Ba2ScAlSe5 (Cmc21) by r²SCAN+rVV10 -> √⟨u²⟩ per Cartesian component for Ba at 298 K 0.109 Å, √⟨u²⟩ per Cartesian component for Sc at 298 K 0.100 Å, √⟨u²⟩ per Cartesian component for Al at 298 K 0.105 Å, √⟨u²⟩ per Cartesian component for Se at 298 K 0.104 Å
zircon-type BVO by r2SCAN -> √⟨u²⟩ per Cartesian component for Bi at 298 K 0.101 Å, √⟨u²⟩ per Cartesian component for V at 298 K 0.080 Å, √⟨u²⟩ per Cartesian component for O at 298 K 0.117 Å
RhAsTe (P213) by r2SCAN -> √⟨u²⟩ per Cartesian component for Rh at 298 K 0.058 Å, √⟨u²⟩ per Cartesian component for As at 298 K 0.064 Å, √⟨u²⟩ per Cartesian component for Te at 298 K 0.061 Å
strontium diazenide (I4/mmm) by r2SCAN -> √⟨u²⟩ per Cartesian component for Sr at 298 K 0.089 Å, √⟨u²⟩ per Cartesian component for N at 298 K 0.101 Å
AgBiF4 (P4/mmm) by r2SCAN -> √⟨u²⟩ per Cartesian component for Ag at 298 K 0.119 Å, √⟨u²⟩ per Cartesian component for Bi at 298 K 0.096 Å, √⟨u²⟩ per Cartesian component for F at 298 K 0.128 Å
Ba2BiAlO6 (Fm-3m) by r2SCAN -> √⟨u²⟩ per Cartesian component for Ba at 298 K 0.068 Å, √⟨u²⟩ per Cartesian component for Bi at 298 K 0.049 Å, √⟨u²⟩ per Cartesian component for Al at 298 K 0.065 Å, √⟨u²⟩ per Cartesian component for O at 298 K 0.084 Å
TiFe6Ge6 (P6/mmm) by r2SCAN -> √⟨u²⟩ per Cartesian component for Ti at 298 K 0.077 Å, √⟨u²⟩ per Cartesian component for Fe at 298 K 0.063 Å, √⟨u²⟩ per Cartesian component for Ge at 298 K 0.073 Å
potassium hexanitroruthenate(II) (R-3) by r2SCAN -> √⟨u²⟩ per Cartesian component for K at 298 K 0.154 Å, √⟨u²⟩ per Cartesian component for Ru at 298 K 0.105 Å, √⟨u²⟩ per Cartesian component for N at 298 K 0.122 Å, √⟨u²⟩ per Cartesian component for O at 298 K 0.158 Å